Calculated properties

Crystal	Symmetry	Case	Method	Remark	Result
the reaction SiH2I2* → SiHI2* + H* on Si-terminated Mo3Si(110) precovered with 8.9 Cl per nm²	-	1.35 nm² cell	optB88-vdW//rev-vdW-DF2	the same calculation in rev-vdW-DF2 missed its lab check on clean surfaces' barriers; it may split as it lands; the barrier may be too high, as the path starts above the reactants' lowest state; the surface itself rearranges; the layer rearranges into a higher form than its reference, and a lower one may exist	activation barrier from the adsorbed reactant 2.73 eV
wet-chemical oxidation of the Ge-Ge bond in a Ge(GeH3)2(OH)-GeH3 cluster representing germanium by aqueous PAA (peracetic acid)	-	+3 explicit H2O, 1 M etchant, 1-step oxidation	ωB97M-V/SMD//B3LYP-D4	this method missed its lab check; ωB97M-V's barriers for Ge and SiGe are far above those from measured etch rates	gas-phase electronic part of the Gibbs energy barrier at 25 °C 44.9 kJ/mol; continuum solvation part of the Gibbs energy barrier at 25 °C 15.7 kJ/mol; zero-point part of the Gibbs energy barrier at 25 °C 1.5 kJ/mol; thermal enthalpy part of the Gibbs energy barrier at 25 °C -0.1 kJ/mol
W diffusion in bulk Ru	-	-	RPBE	the same calculation in r2SCAN missed its lab check	energy of the substitutional W above the most stable state of W there 0.00 eV; energy of the pair of substitutional W and a vacancy on Ru sites above the most stable state of W there 2.64 eV
tetragonal (P42/nmc) ZrO2 with Sn on 6.25% of the cation sites	-	clamped to the polar phase's (111) plane at -2% biaxial strain, in its own lowest orientation, one quasi-random Zr30Sn2O64 cell	r2SCAN+rVV10	this method missed its lab check	energy relative to the polar Pca21 film 3.8 meV per formula unit
stibnite antimony trisulfide	#62	silicon replacing antimony, Wyckoff position 4c, 5-fold coordinated by S, mean distance 2.70 Å, elemental reservoirs	r2SCAN+rVV10 with HSE06 band edges	not checked against measurements	formation energy with Fermi level in mid gap -0.20 eV; most stable charge with Fermi level in mid gap 1 e
cubic magnesium oxide	#225	technetium replacing magnesium, total magnetic moment 2 μB for q = +1 and 1 μB for q = 0	DD-r2SCAN	-	mass-weighted displacement ΔQ between the charge states (+1/0) 1.09 amu^½ Å; largest displacement of an atom between the charge states (+1/0) 0.11 Å
α-cristobalite SiO2(101) with 4.9 single silanols per nm²	-	band of the O-H stretch of OH bonded to Si (mixed with the O-H stretch of weakly hydrogen-bonded OH bonded to Si; one mode per cell) at the reacting site after the step O-SiMe3* + AlMe3 → O-AlMe2* + SiMe4 (earlier: SiMe3(NMe2) binds at O-H and loses NMe2 as HNMe2), 1.6 nm² cell	DFT-PBEsol	not checked against measurements; the product may have lower forms; rough, from few k-points	infrared intensity (per cell, summed over both in-plane directions) 86 km/mol
clean, distorted cubic TaN(100) surface	-	Cl atom (bonded to Si, and to Ta of the surface; Cl-Si 2.28 Å, Cl-surface Ta 2.62 Å; one of 2 alike) of intact adsorbed Si2Cl6, at a coverage of 0.65/nm²	RPBE ΔSCF on r2SCAN+rVV10 geometries	its lab check passed, but had no case like this; the thin slab distorts; the surface is metastable, as it has a lower form; partly dissociated, with a bond stretched by over 18%; the slab is probably too thin, so it may be 0.4 eV off	core-level Cl 2p3/2 binding energy (from the Fermi level, calibrated to one measured line) 199.88 eV
the reaction RhCp(CO)2* + O* → Rh(CO)2* + cyclo[CH(O)CHCHCHCH]* on Rh(211) precovered with 7.9 O per nm²	-	1.78 nm² cell	rev-vdW-DF2	the layer rearranges into a higher form than its reference, and a lower one may exist	Rh-C distance in the transition state (breaking bond) 2.80 Å; C-O distance in the transition state (forming bond) 1.87 Å; magnitude of the transition state's imaginary frequency (rigid slab) 434 cm-1; net Bader charge on the adsorbate in the transition state -0.67 e; zero-point correction to the forward barrier 0.00 eV
MoS2 (2H polytype, P63/mmc) containing 7.7×10²⁰ Hf atoms per cm³ on 4.17% of its Mo lattice sites	-	undoped r2SCAN+rVV10 cell shape and volume, layered bulk with periodically placed neutral dopants	r2SCAN+rVV10	not checked against measurements	mean linear lattice strain if the cell were freed 0.090 %; lattice strain along c if the cell were freed -1.015 %; lattice strain perpendicular to c if the cell were freed 0.642 %; linear lattice strain per dopant density 1.17 Å³; calculated change in the band gap from the dopants' lattice strain alone -0.066 eV
(001) facet of monoclinic-phase HfO2, fluorinated to 7.6 bridging F per nm²	-	B atom (bonded to 4 H and B; 1.8 Å above the adsorbate-free surface's top heavy atom) of intact adsorbed B2H6, at a coverage of 0.95/nm²	r2SCAN ΔSCF on r2SCAN+rVV10 geometries	not checked against measurements; one of several forms of this termination; the surface is metastable, as it has a lower form; at best metastable, as a reacted form is lower	core-level B 1s binding-energy shift (relative to B bonded to 4 H and B in gaseous B2H6) -0.35 eV; initial-state part of the B 1s shift (relative to B bonded to 4 H and B in gaseous B2H6) 1.09 eV; final-state (screening) part of the B 1s shift (relative to B bonded to 4 H and B in gaseous B2H6) -1.44 eV
single HF molecule on suspended 1H-MoS2 monolayer with two V_S, upper and lower face, at the nearest possible sites	-	split apart and chemisorbed	r2SCAN+rVV10	one such state, which may not be the lowest	largest displacement of an atom of the sheet 0.15 Å; net spin moment 2 μB
normal Si–Si bond in the vicinity of the Si0.5Ge0.5(001)/SiO2 interface (Si0.5Ge0.5 at the in-plane lattice constant of Si)	-	1.6 Å into the Si0.5Ge0.5 from interface 1, total charge 0, reaction: Si-Si + NH3 → Si-NH2 + H-Si	HISS	one path at one site in one model; the bonds that change differ from those named; an end point may not be fully relaxed; not checked against measurements	energy of the transition state relative to the neutral site alone and NH3 in the gas 3.15 eV; energy of the final state relative to the neutral site alone and NH3 in the gas 1.25 eV
P21/c ZrO2 with 6.25% of the cations replaced by Ca and 6.25% by Mo	-	zero pressure, one Zr28Ca2Mo2O64 SQS	DFT-r2SCAN	not checked against measurements	mean optical permittivity 5.01
β-Si3N4(0001) surface terminated with 6.0 NH2 and 6.0 NH per nm²	-	band of the symmetric Si-N stretch of N bonded to Hf and two Si (mixed with the Si-N stretch of NH bonded to Hf and Si; one mode per cell) at the reacting site after the step N-H* + N-Hf(NH2)3* → (N)2Hf(NH2)2* + NH3 (earlier: HfCl4 binds at N-H and loses Cl as HCl, then NH3 replaces the grafted group's Cl with NH2, releasing HCl (three times)), slab model with a cell area of 1.5 nm²	r2SCAN+rVV10	not checked against measurements; the product may have lower forms	infrared intensity (per cell, field normal to the surface) 6.2 km/mol
gas-phase ligand-exchange reaction W(CH3)6 + SiH2Cl2 → W(CH3)5Cl + SiH2ClCH3	-	-	PW6B95-D3(BJ)//ωB97X-D3(BJ)	not checked against measurements	activation enthalpy at 298 K (from separated reactants, singlet path) 119.6 kJ/mol
W2C	P-31m	interstitial Zn	DFT-r2SCAN	not checked against measurements	solution energy (against bulk Zn) 4.24 eV
added nitrogen atom in amorphous Ta50Si20N30	-	averaged over cells, 50% occupancy of the most stable site in equilibrium with ideal N2 gas	DFT-r2SCAN	not checked against measurements; the glass itself settled at a site, which makes this unsure; a learned potential made the glass	log10 of the gas pressure in bar (25 °C) -40.2; log10 of the gas pressure in bar (100 °C) -30.2; log10 of the gas pressure in bar (400 °C) -12.7
silicon nitride wet-etch step in which aqueous F⁻ with NH4⁺ breaks the Si-N bond of the model cluster Si(NH2)3-N(SiH3)2	-	3 extra explicit H2O, [preassociated etchant] = 1 M, associative mechanism	r2SCAN-D4/SMD//B3LYP-D4	this method missed its lab check; probably overstates the barrier, as another protonated group would leave first; ωB97M-V's Si-N barriers are far below those from measured etch rates	log10 of the Eyring rate per bond in s⁻¹ (25 °C, 1 mol/L of preassociated etchant) 1.3
gaseous Rh(Me-amd)(CO)2	-	name: dicarbonyl(N,N'-dimethylacetamidinato)rhodium	G0W0@ωB97X-D3(BJ)//ωB97X-D3(BJ)	not checked against measurements	binding energy of occupied level 25 (counted from the highest, with levels of like energy grouped) 29.2 eV; binding energy of occupied level 26 (counted from the highest, with levels of like energy grouped) 34.6 eV
oxygen vacancy (V_O) in amorphous gallium zinc oxide with Ga:Zn = 1:2	-	mean across sites	HSE06 (relaxed in HSE06) + transition-state theory with r2SCAN prefactors	a learned potential made the glass; not checked against measurements	log10 of the lowest-barrier hop's rate per second (charge +2, the vacancy moves, at 100 °C) 2.5; log10 of the lowest-barrier hop's rate per second (charge +2, the vacancy moves, at 250 °C) 5.5
glassy SrTiO3	-	reaction Ti-O + HF → Ti-F + H-O of one molecule with one Ti-O bond, at one 1.79 Å bond between the attacked Ti (bonded to 5 O) and the leaving O (bonded to 2 Ti and 1 Sr, at 106° and 157° to the bond), selected for its low transition state	r2SCAN+rVV10	this method missed its lab check on reaction energies; a learned potential made the glass; other bonds change too; the search is unsure in glasses with a metal; the molecule falls apart with no barrier; the attacked bond doesn't fully break	free energy of reaction (each gas at 1 bar, 25 °C) -1.14 eV; free energy of reaction (each gas at 1 bar, 400 °C) -0.56 eV; free energy of reaction (each gas at 1 bar, 900 °C) 0.18 eV
RuAl (CsCl prototype), Σ3 (112)[1-10] symmetric tilt grain boundary, Si on Ru site	-	one solute per 0.87 nm² of boundary area	DFT-r2SCAN	not checked against measurements; the host has moments that may be an artifact	segregation energy from a substitutional site in bulk RuAl (negative if bound) (most stable site) -0.74 eV
amorphous Ga-Zn oxide (Ga:Zn = 1:1)	-	Ga atom (bonded to 5 O; 3.33 Å from the defect) at an O vacancy with one H 2.5 Å away (charge -1; as H on metal; the missing O was bonded to 1 Ga and 2 Zn; the metals nearest to the vacant site are Ga at 1.6 Å, Zn at 1.7 Å, Zn at 2.2 Å, Ga at 2.9 Å and Ga at 3.3 Å)	DFT-r2SCAN	such values missed their lab check; a learned potential made the glass; metals trap two of the electrons	quadrupole coupling C_Q of ⁷¹Ga -13.9 MHz; field-gradient asymmetry η 0.78